Relaxed structures from a DFT study of a free-standing (101) film of 6 cation layers cut from anatase (I41/amd) TiO2; 2×1 cell, bare, doped with 2 Sm for Ti and 1 O vacancy per 39 Å² cell

They can include metastable forms, forms that only their symmetry keeps from distorting, and reference structures, such as a clean host or a free molecule. Many lattices were held, and may come from another functional. Learned potentials proposed many of the starting structures, and made any amorphous part.

A film (47 O, 2 Sm and 22 Ti atoms), relaxed in r2SCAN+rVV10:
71
Lattice="7.5494 0 0 1.8873 5.1251 0 0 0 34.3" pbc="T T F"
O 3.71 2.975 7.014
O 7.484 2.975 7.014
O 5.596 5.087 7.664
O 9.371 5.087 7.663
Ti 3.709 4.575 7.873
Ti 7.484 4.575 7.873
O 1.821 1.414 8.416
O 5.596 1.413 8.416
Ti 3.709 1.796 8.433
Ti 7.484 1.796 8.432
O 3.708 3.642 9.381
O 7.484 3.641 9.381
O 3.708 1.397 10.471
O 7.484 1.396 10.471
Ti 3.708 3.146 11.305
Ti 7.482 3.147 11.304
O 1.82 3.553 11.394
O 5.595 3.554 11.392
O 3.708 5.045 11.946
O 7.483 5.045 11.944
Ti 3.708 0.286 12.044
Ti 7.483 0.286 12.043
O 3.71 2.11 12.851
O 7.479 2.109 12.852
O 5.596 5.05 13.992
O 9.367 5.05 13.994
Ti 3.706 1.729 14.762
Ti 7.48 1.731 14.76
O 1.818 2.121 14.881
O 5.594 2.115 14.892
O 3.706 3.596 15.455
O 7.481 3.597 15.459
Ti 1.82 3.962 15.588
Ti 5.592 3.962 15.593
O 3.694 0.683 16.343
O 7.492 0.68 16.344
O 1.817 3.633 17.511
O 5.59 3.639 17.507
Ti 3.705 0.347 18.241
Ti 7.478 0.351 18.236
O 1.816 0.722 18.407
O 5.591 0.741 18.367
O 3.699 2.198 18.982
O 7.482 2.189 18.993
Ti 1.817 2.565 19.132
Ti 5.592 2.561 19.134
O 1.783 4.42 19.836
O 5.626 4.417 19.836
O 5.567 2.255 21.03
O 1.832 2.293 21.068
Ti 5.581 4.147 21.731
Ti 1.804 4.157 21.72
O 3.709 4.617 21.807
O 7.472 4.535 21.911
O 7.468 0.873 22.536
O 3.71 0.829 22.691
Ti 1.83 1.251 22.726
Ti 5.601 1.27 22.728
O 5.522 3.077 23.284
O 1.891 3.143 23.39
O 1.625 0.435 24.511
O 5.817 0.879 24.725
Ti 2.182 4.151 25.067
Sm 5.76 3.285 25.49
O 3.381 3.028 25.716
O 8.151 3.393 25.822
Ti 5.784 0.43 26.524
Sm 2.043 1.337 26.485
O 3.914 0.028 26.725
O 0.152 0.141 26.697
O 5.774 1.971 27.286

A film (47 O, 2 Sm and 22 Ti atoms), relaxed in r2SCAN+rVV10:
71
Lattice="7.5494 0 0 1.8873 5.1251 0 0 0 34.2" pbc="T T F"
O 3.78 2.881 7.01
O 7.554 2.882 7.011
O 1.892 4.995 7.657
O 5.667 4.996 7.657
Ti 3.779 4.482 7.867
Ti 7.554 4.482 7.87
O 1.892 1.32 8.414
O 5.667 1.32 8.415
Ti 3.78 1.702 8.429
Ti 7.555 1.703 8.429
O 7.554 3.548 9.378
O 3.779 3.55 9.376
O 3.78 1.304 10.467
O 7.555 1.303 10.47
Ti 3.78 3.053 11.296
Ti 7.556 3.052 11.303
O 1.893 3.46 11.389
O 5.668 3.46 11.39
O 3.78 4.952 11.943
O 7.555 4.952 11.941
Ti 3.78 0.19 12.044
Ti 7.555 0.193 12.042
O 3.779 2.019 12.846
O 7.557 2.016 12.851
O 1.887 4.956 13.993
O 5.67 4.961 13.989
Ti 3.779 1.64 14.747
Ti 7.556 1.636 14.762
O 1.892 2.024 14.886
O 5.668 2.029 14.882
O 3.777 3.508 15.445
O 7.556 3.5 15.467
Ti 1.893 3.872 15.591
Ti 5.666 3.864 15.596
O 3.786 0.599 16.337
O 7.556 0.585 16.344
O 1.907 3.545 17.522
O 5.644 3.551 17.499
Ti 3.776 0.274 18.216
Ti 7.562 0.257 18.245
O 5.67 0.645 18.386
O 1.896 0.658 18.384
O 7.559 2.117 18.95
O 3.775 2.093 19.053
Ti 1.886 2.489 19.148
Ti 5.673 2.465 19.145
O 5.67 4.337 19.803
O 1.929 4.337 19.853
O 5.772 2.217 21.036
O 1.745 2.209 21.098
Ti 5.704 4.175 21.675
Ti 1.869 4.016 21.754
O 7.61 4.623 21.815
O 3.762 4.54 21.859
O 3.802 0.874 22.497
Ti 1.929 1.157 22.83
Ti 5.666 1.292 22.771
O 7.522 0.564 23.122
O 5.842 3.141 23.217
O 1.916 2.997 23.416
O 2.116 0.395 24.552
O 5.35 1.169 24.694
Ti 2.027 4.426 24.922
Sm 5.517 3.624 25.39
O 8.024 3.786 25.653
O 3.212 3.331 25.761
O 7.604 0.609 26.314
Sm 2.099 1.55 26.436
Ti 5.639 0.726 26.457
O 3.86 0.215 26.882
O 5.665 2.28 27.19

A film (47 O, 2 Sm and 22 Ti atoms), relaxed in r2SCAN+rVV10:
71
Lattice="7.5494 0 0 1.8873 5.1251 0 0 0 34.6" pbc="T T F"
O 3.72 2.713 7.014
O 7.497 2.71 7.01
O 1.834 4.828 7.657
O 5.608 4.828 7.654
Ti 3.721 4.314 7.872
Ti 7.495 4.313 7.859
O 1.835 1.151 8.418
O 5.608 1.152 8.416
Ti 3.722 1.535 8.432
Ti 7.495 1.532 8.436
O 3.724 3.381 9.382
O 7.496 3.388 9.373
O 3.717 1.136 10.476
O 7.499 1.144 10.469
Ti 3.725 2.891 11.305
Ti 7.497 2.884 11.282
O 1.836 3.297 11.391
O 5.611 3.295 11.392
O 7.494 4.792 11.936
Ti 3.726 0.029 12.045
O 3.725 4.782 11.957
Ti 7.493 0.014 12.07
O 7.503 1.869 12.846
O 3.73 1.848 12.855
O 1.811 4.809 13.985
O 5.622 4.795 14.017
Ti 7.498 1.501 14.725
Ti 3.731 1.489 14.763
O 1.841 1.884 14.884
O 5.616 1.888 14.895
O 3.731 3.356 15.447
O 7.491 3.341 15.54
Ti 1.84 3.699 15.65
Ti 5.607 3.731 15.617
O 7.532 0.451 16.301
O 3.755 0.445 16.362
O 1.919 3.451 17.522
O 5.462 3.433 17.608
Ti 7.537 0.247 18.165
Ti 3.698 0.105 18.255
O 5.608 0.617 18.345
O 1.901 0.706 18.342
O 7.52 2.094 18.966
Ti 5.678 2.37 19.297
Ti 1.837 2.489 19.327
O 3.722 1.782 19.589
O 2.055 4.349 19.718
O 5.678 4.214 19.958
O 5.856 1.509 21.015
O 1.484 2.395 21.17
Ti 3.988 0.572 21.365
Sm 9.196 4.766 21.861
O 4.201 5.124 22.187
O 6.931 4.615 22.378
O 3.761 2.049 22.498
Ti 1.883 1.703 22.964
Sm 5.844 2.746 22.972
O 7.64 1.406 23.239
O 1.814 3.51 23.821
O 2.318 1.28 24.873
O 5.452 1.774 25.131
Ti 1.895 3.354 25.648
O 7.289 3.785 25.688
O 3.793 3.693 25.951
O 7.468 0.023 26.371
Ti 5.586 0.518 26.381
Ti 1.9 0.569 26.406
Ti 5.609 3.281 26.423
O 3.722 0.03 26.996
O 1.584 2.198 27.103
O 5.735 1.952 27.59

A film (47 O, 2 Sm and 22 Ti atoms), relaxed in r2SCAN+rVV10:
71
Lattice="7.5494 0 0 1.8873 5.1251 0 0 0 34.6" pbc="T T F"
O 3.615 2.673 6.984
O 7.391 2.675 6.979
O 5.503 4.791 7.626
O 9.277 4.789 7.626
Ti 3.617 4.274 7.839
Ti 7.388 4.277 7.837
O 1.728 1.114 8.389
O 5.503 1.112 8.387
Ti 3.615 1.497 8.407
Ti 7.391 1.496 8.397
O 3.621 3.346 9.349
O 7.385 3.344 9.347
O 3.619 1.101 10.446
O 7.39 1.1 10.438
Ti 3.62 2.839 11.273
Ti 7.389 2.858 11.266
O 1.73 3.26 11.351
O 5.505 3.253 11.372
O 3.618 4.749 11.917
O 7.392 4.748 11.915
Ti 5.5 5.11 12.041
Ti 9.284 5.112 12
O 3.605 1.819 12.826
O 7.402 1.814 12.817
O 9.275 4.75 13.958
O 5.509 4.764 13.974
Ti 3.623 1.424 14.736
Ti 7.383 1.461 14.711
O 5.504 1.843 14.846
O 1.729 1.819 14.875
O 3.613 3.314 15.426
O 7.395 3.293 15.461
Ti 1.74 3.675 15.535
Ti 5.499 3.661 15.627
O 3.657 0.4 16.33
O 7.343 0.389 16.29
O 1.789 3.383 17.515
O 5.454 3.355 17.5
Ti 3.605 0.022 18.224
Ti 7.363 0.128 18.159
O 1.748 0.548 18.274
O 5.482 0.447 18.405
O 7.379 1.96 18.859
Ti 1.782 2.324 19.089
O 3.618 1.898 19.209
Ti 5.545 2.253 19.319
O 5.425 4.093 19.818
O 1.764 4.261 19.876
O 1.401 1.567 20.886
O 5.907 1.831 21.14
Ti 0.141 0.289 21.401
Sm 5.522 4.135 22.019
O 3.204 4.279 22.198
O 7.916 4.528 22.353
O 3.836 1.146 22.807
Sm 1.938 2.519 22.869
O 7.539 1.318 23.137
Ti 5.657 1.07 23.218
O 5.573 2.938 24.039
O 5.295 0.021 24.909
O 2.171 2.406 25.189
Ti 5.867 3.558 25.765
O 4.143 4.661 25.846
O 7.126 2.079 26.099
Ti 1.197 1.117 26.333
Ti 5.742 0.608 26.54
Ti 2.961 3.239 26.559
O 4.683 2.313 26.681
O 1.855 4.821 26.909
O 6.559 4.552 27.279
O 2.045 1.977 27.621

A film (47 O, 2 Sm and 22 Ti atoms), relaxed in r2SCAN+rVV10:
71
Lattice="7.5494 0 0 1.8873 5.1251 0 0 0 34.6" pbc="T T F"
O 3.604 2.641 6.992
O 7.377 2.611 7.051
O 5.489 4.717 7.661
O 9.269 4.725 7.691
Ti 3.592 4.227 7.893
Ti 7.391 4.195 7.897
O 1.72 1.049 8.4
O 5.488 1.064 8.408
Ti 3.612 1.428 8.361
Ti 7.375 1.428 8.499
O 3.575 3.253 9.393
O 7.418 3.294 9.422
O 3.588 0.969 10.396
O 7.382 1.012 10.482
Ti 7.382 2.661 11.319
Ti 3.595 2.851 11.31
O 5.497 3.174 11.327
O 1.721 3.135 11.488
Ti 5.524 5.071 11.853
O 3.637 4.615 12.083
O 7.344 4.63 12.075
Ti 9.201 4.949 12.342
O 3.736 1.647 12.783
O 7.337 1.685 12.903
O 9.209 4.64 14.121
O 1.78 2.078 14.622
Ti 3.7 1.491 14.681
O 5.379 4.91 14.762
Ti 7.566 1.42 14.857
O 5.602 1.712 15.026
Ti 1.862 3.567 16.054
O 0.552 0.252 16.227
O 3.445 2.611 16.285
O 7.655 2.838 16.271
Sm 5.5 3.515 16.534
O 1.797 3.868 18.006
O 6.047 4.737 18.324
Sm 7.68 1.031 18.384
O 5.624 2.007 18.461
O 2.222 1.461 19.045
Ti 3.989 1.25 19.258
O 7.637 2.927 19.835
O 3.956 3.138 19.817
Ti 2 3.34 19.817
Ti 5.927 3.523 19.861
O 1.925 5.071 20.486
O 4.113 0.175 20.725
O 2.051 2.919 21.738
O 5.778 3.012 21.771
Ti 2.033 4.767 22.453
O 2.03 0.016 22.601
O 5.829 0.014 22.708
Ti 5.791 4.774 22.685
O 7.699 1.516 23.152
O 3.925 1.503 23.272
Ti 2.028 1.941 23.299
Ti 5.831 1.901 23.287
O 2.045 3.665 24.105
O 5.811 3.668 24.178
O 2.002 1.407 25.219
O 5.844 1.425 25.226
Ti 2.038 3.255 26.154
Ti 5.809 3.255 26.209
O 3.923 3.635 26.191
O 7.7 3.642 26.192
Ti 2.028 0.481 26.731
Ti 5.818 0.473 26.723
O 2.037 5.086 26.946
O 5.81 5.095 26.941
O 2.041 2.083 27.582
O 5.807 2.066 27.608

A film (47 O, 2 Sm and 22 Ti atoms), relaxed in r2SCAN+rVV10:
71
Lattice="7.5494 0 0 1.8873 5.1251 0 0 0 34.4" pbc="T T F"
O 3.661 2.615 7.001
O 7.462 2.608 6.996
O 1.793 4.733 7.646
O 5.56 4.729 7.626
Ti 7.45 4.212 7.823
Ti 3.68 4.218 7.861
O 1.793 1.047 8.42
O 5.559 1.059 8.382
Ti 3.678 1.437 8.413
Ti 7.447 1.425 8.438
O 3.695 3.273 9.368
O 7.445 3.316 9.352
O 7.429 1.062 10.438
O 3.687 1.034 10.48
Ti 7.451 2.799 11.232
Ti 3.683 2.806 11.293
O 1.794 3.214 11.366
O 5.57 3.212 11.39
O 3.685 4.695 11.921
O 7.443 4.696 12
Ti 5.567 5.074 12.045
Ti 9.337 5.034 12.107
O 7.495 1.786 12.793
O 3.7 1.765 12.857
O 1.854 4.769 13.979
O 5.416 4.728 14.091
Ti 7.485 1.517 14.651
Ti 3.635 1.387 14.756
O 5.559 1.896 14.826
O 1.848 1.99 14.831
O 7.464 3.384 15.457
Ti 5.631 3.657 15.735
Ti 1.789 3.765 15.841
O 3.681 3.063 16.063
O 7.688 0.501 16.201
O 3.722 0.379 16.458
O 5.791 2.776 17.491
O 1.475 3.654 17.64
Ti 3.968 1.865 17.84
Sm 7.279 0.933 18.332
O 2.283 1.271 18.748
O 5.013 0.77 18.858
O 3.714 3.325 18.99
Sm 5.789 4.03 19.417
Ti 1.867 2.945 19.521
O 7.615 2.73 19.667
O 1.844 4.861 20.291
O 2.151 2.732 21.452
O 5.605 3.07 21.632
Ti 1.963 4.646 22.063
O 7.486 5.059 22.243
O 3.852 5.018 22.29
Ti 5.667 4.605 22.735
O 7.564 1.364 22.822
Ti 1.887 1.836 23.036
Ti 5.683 1.753 22.973
O 3.81 1.395 23.123
O 1.827 3.497 23.85
O 5.734 3.482 24.091
O 1.871 1.177 24.943
O 5.741 1.19 24.963
Ti 1.909 3.005 25.899
O 3.791 3.368 25.961
O 7.571 3.37 26.034
Ti 5.675 2.989 26.067
Ti 5.699 0.207 26.441
Ti 1.899 0.239 26.455
O 1.916 4.846 26.664
O 5.674 4.844 26.697
O 1.92 1.82 27.321
O 5.662 1.757 27.404

A film (47 O, 2 Sm and 22 Ti atoms), relaxed in r2SCAN+rVV10:
71
Lattice="7.5494 0 0 1.8873 5.1251 0 0 0 34.9" pbc="T T F"
O 7.577 2.733 6.997
O 3.776 2.728 7.071
O 1.926 4.818 7.672
O 5.664 4.783 7.733
Ti 7.578 4.296 7.867
Ti 3.787 4.302 7.991
O 1.92 1.132 8.437
O 5.666 1.164 8.352
Ti 3.799 1.517 8.425
Ti 7.564 1.506 8.426
O 7.619 3.417 9.398
O 3.761 3.296 9.487
O 7.533 1.085 10.321
O 3.807 1.001 10.546
Ti 7.555 2.665 11.204
Ti 3.778 2.833 11.429
O 5.678 3.187 11.376
O 1.911 3.135 11.5
Ti 5.724 5.078 11.987
O 7.501 4.623 12.22
O 3.847 4.562 12.277
Ti 1.843 4.867 12.508
O 7.577 1.608 12.739
O 3.815 1.652 13.058
O 1.832 4.567 14.218
Sm 7.543 1.785 14.936
O 5.642 3.05 14.856
Ti 3.928 2.189 14.966
O 2.138 2.21 15.446
O 4.381 0.633 15.767
O 3.913 3.643 16.382
Ti 5.854 4.141 16.486
Ti 1.999 3.813 16.616
O 7.413 0.453 16.671
O 7.52 3.382 16.668
O 2.048 3.784 18.421
O 5.655 4.523 18.429
Sm 7.456 0.908 18.858
O 5.392 1.766 18.858
O 2.012 1.384 19.3
Ti 3.765 1.051 19.503
O 7.473 2.949 19.997
Ti 5.669 3.311 20.02
Ti 1.868 3.157 20.247
O 3.776 2.848 20.318
O 1.81 4.897 20.902
O 5.744 5.069 20.927
O 5.72 2.799 22.033
O 1.757 2.696 22.088
Ti 1.857 4.563 22.846
Ti 5.641 4.544 22.92
O 3.755 4.915 22.936
O 7.529 4.944 22.987
O 3.754 1.321 23.489
O 7.526 1.266 23.555
Ti 1.867 1.689 23.638
Ti 5.649 1.716 23.554
O 1.883 3.439 24.445
O 5.631 3.467 24.444
O 1.884 1.187 25.542
O 5.616 1.222 25.516
Ti 1.868 3.049 26.476
Ti 5.637 3.035 26.497
O 3.755 3.423 26.518
O 7.526 3.43 26.478
Ti 5.635 0.263 27.008
Ti 1.868 0.267 27.058
O 1.862 4.881 27.233
O 5.642 4.878 27.259
O 1.852 1.871 27.903
O 5.653 1.855 27.897
